{"compound": "gaseous GaCl(NMe3)", "system": "name: chloro(trimethylamine)gallium", "method": "binary-encounter-Bethe (BEB) theory on G0W0 levels//ωB97X-D3(BJ)", "remark": "not checked against measurements", "total electron ionization cross section at 70 eV [Å²]": 18.7, "total electron ionization cross section at 100 eV [Å²]": 18.0, "total electron ionization cross section at 200 eV [Å²]": 14.3, "total electron ionization cross section at 500 eV [Å²]": 8.54, "total electron ionization cross section at 1000 eV [Å²]": 5.26}
{"compound": "Si", "system": "Fe–Al complex (Fe(i)–Al(Si)), total magnetic moment 4 μB for q = +1 and 3 μB for q = 0", "method": "HISS", "remark": "such values missed their lab check", "Franck–Condon relaxation energy in charge state +1 after a vertical transition from charge state 0 [eV]": 0.10, "Huang–Rhys factor on the q = +1 potential energy surface, starting from the q = 0 structure": 5.4, "effective phonon energy at charge +1, +1/0 configuration coordinate [meV]": 19, "Franck–Condon relaxation energy in charge state 0 after a vertical transition from charge state +1 [eV]": 0.11, "Huang–Rhys factor on the q = 0 potential energy surface, starting from the q = +1 structure": 5.7, "effective phonon energy at charge 0, +1/0 configuration coordinate [meV]": 19}
{"compound": "amorphous In-Zn-O with In:Zn = 1:2", "system": "O atom (bonded to 2 In and 2 Zn; 3.07 Å from the defect) at an O vacancy holding one H (charge -1; as H on metal; the missing O was bonded to 5 Zn; nearest metals Zn at 1.8 Å, Zn at 1.9 Å, Zn at 2.1 Å, Zn at 2.2 Å and Zn at 2.3 Å)", "method": "LAK on r²SCAN geometries", "remark": "such values missed their lab check; a learned potential made the glass; it may ionize in a larger cell; metals trap two of the electrons, and in HSE06 such forms are almost never as stable as charge +1", "NQCC C_Q for ¹⁷O [MHz]": -2.31}
{"compound": "SiH3CH3(ads) → CH3(ads) + SiH3(ads) on Si-terminated TiSi2(111) (C54 phase) precovered with 8.8×10¹⁴ Br atoms/cm²", "system": "supercell area of 1.36 nm²", "method": "harmonic transition-state theory on RPBE//rev-vdW-DF2", "remark": "the surface itself rearranges; an adsorbed state may be short-lived; the layer has a lower arrangement that the search missed; the search may have missed a lower arrangement of the layer; may include a further rebuilding of the surface; the layer is metastable; only an estimate, as no saddle converged; the reactant is unbound in this method, so this means little", "log₁₀ of the forward rate constant kf (s⁻¹) at 200 °C": -25.1, "log₁₀ of the forward rate constant kf (s⁻¹) at 300 °C": -19.1, "log₁₀ of the forward rate constant kf (s⁻¹) at 400 °C": -14.9}
{"compound": "zircon-type HfSiO4", "system": "diffusion of interstitial Ru, path: the lowest for long-range travel along one line, charge +2", "method": "PBEsol", "remark": "a change of spin could lower the barrier; the supercell may bias an open shell's anisotropy; not checked against measurements", "lowest eigenvalue of the saddle-point elastic dipole tensor relative to the orientation-averaged ground state (positive for lattice expansion) [eV]": -2.3, "intermediate principal value of the saddle-point elastic dipole tensor relative to the orientation-averaged ground state (positive = expansive) [eV]": 9.9, "ΔP_max, largest principal elastic dipole of the transition state after subtracting the orientation-averaged ground-state dipole (positive for dilatation of the crystal) [eV]": 14.0}
{"compound": "aluminum nitride AlN", "system": "Au substituting for Al, neutral defect with 2 unpaired electrons", "method": "r²SCAN + T-matrix", "remark": "not checked against measurements; leaves out scattering by the defect's spin or reorientation; rough, as its electronic state depends on the k-points", "lowest phonon scattering resonance frequency (sharp or broad) from phase-shift analysis [THz]": 1.7}
{"compound": "exchange reaction Ga(CH3)3(g) + BBr3(g) → Ga(CH3)2Br(g) + BBr2CH3(g)", "method": "ωB97X-D3(BJ)", "entropy of the singlet transition state relative to the separated reactants at 298 K and 1 bar [J/(mol K)]": -179.0, "zero-point energy correction to the activation enthalpy from separated reactants (singlet pathway) [kJ/mol]": 5.8}
{"compound": "P replacing Sc at the coincidence heterointerface of Al3Sc(111) and the N-terminated (111) face of TiN", "system": "0.87 nm² of interface per solute atom, surface cell ratio 1:4, relative rotation 0°, residual TiN strain -3.4% / -3.4%", "method": "RPBE", "remark": "the same calculation in r2SCAN missed its lab check; an idealized interface, with no sites tried inside the TiN; the conductor would break within itself first", "Rice-Wang change in cleavage work per impurity atom (negative when embrittling), impurity left on the Al3Sc side of the cleaved interface [eV]": -0.25}